Calculated properties

At the DFT-HSE06 level, an Ag interstitial defect (Ag_{i}) in monoclinic hafnium oxide (P21/c) (total magnetization (μB): 0 for q = +3, 1 for q = +2) (remark: such values missed their lab check) shows a luminescence band width at 0 K for capture of an electron by the defect with charge +3 of 0.61 eV.
At the optB88-vdW//r²SCAN+rVV10 level, bis(diethylamino)silane adsorbed on a full inhibitor layer of aniline (bound by aniline → C6H6N* + ½ H2; 1.9 per nm²) on Ru(0001) (clean surface) (1.57 nm² surface unit cell) (remark: not checked against measurements) shows an energy change on adsorption of the intact molecule (negative if bound) of -1.94 eV.
At the r²SCAN+rVV10 level, a vacuum-separated ZrO2 (011) slab containing 16 cation planes and constructed from the non-centrosymmetric orthorhombic structure (space group Pca2_1) (bare slab, polar direction along c, face labels follow the polarization of the bulk-truncated structure) (remark: not checked against measurements; the film left that phase as it relaxed, and what it became depends on the search) shows an average bond distance in metal layer 7 counting from the positively polarised surface of 2.129 Å, an average bond distance in metal layer 8 counting from the positively polarised surface of 2.131 Å, an average bond distance in metal layer 9 counting from the positively polarised surface of 2.131 Å, an average bond distance in metal layer 10 counting from the positively polarised surface of 2.128 Å, an average bond distance in metal layer 11 counting from the positively polarised surface of 2.133 Å and an average bond distance in metal layer 12 counting from the positively polarised surface of 2.127 Å.
At the r²SCAN+rVV10 level, a full inhibitor layer of acetic acid (bound by AcOH + H* → C2H3O2* + H2) on Si(100)-(2×1) with H-Si-Si-H surface dimers (one H per dimer atom) (6.8 molecules per nm² in a 1.18 nm² surface cell) (remark: this layer may not form) shows a mean d(O-Si) of the bonds to the surface of 1.70 Å, a mean Bader charge of the largest adsorbed fragment of a molecule of -0.86 e and a change in the cell's dipole moment from the uninhibited surface (positive if its positive end points outward) of 0.91 e Å.